alpha-trisilicon tetranitride, point defect Zn_i, best-case growth conditions for incorporation, μ_Zn = 0 eV with the elemental standard state as zero by r²SCAN with HSE06 band edges (remark: a lower state may be missing; the guest may have taken a host atom's site; an unsure finite-size correction; not checked against measurements) -> E_form at the VBM (q = -3) 20.39 eV, E_form at the VBM (q = -4) 26.20 eV
clean adatom-covered Ge(111)-(2×2) surface, reaction BH3(g) → BH2* + H* (dissociative adsorption; BH2 goes to the Ge rest atom and H to the Ge adatom) at an adatom and the nearest rest atom (bare Ge and bare Ge), periodic surface cell, 1.66 nm² by HSE06-D3(BJ)//r²SCAN+rVV10 (remark: not checked against measurements) -> E_ads before reaction (negative = bound) -1.29 eV
B_i (intralayer) in free-standing monolayer 2H-MoTe2 by rev-vdW-DF2 (remark: not checked against measurements) -> binding energy of the free neutral atom to the sheet (positive if bound) 4.78 eV
Rh2BaGe2 [I4/mmm], structure optimized with r2SCAN by r²SCAN + Boltzmann transport with a constant mean free path (remark: this method missed its lab check; the mean Hall coefficient's sign depends on the scattering that is assumed; the bands' parts of the mean Hall coefficient nearly cancel, so unequal scattering could change even its sign) -> normal Hall coefficient at 295 K (low field along a, negative for n-type conduction) 7.75 ×10⁻¹⁰ m³/C, ordinary part of the weak-field Hall coefficient at 295 K for H//c (RH < 0 if electron-like) -18.7 ×10⁻¹⁰ m³/C, ordinary Hall coefficient R0 in the weak-field limit at 295 K, averaged over directions (negative for electron-like carriers) -1.08 ×10⁻¹⁰ m³/C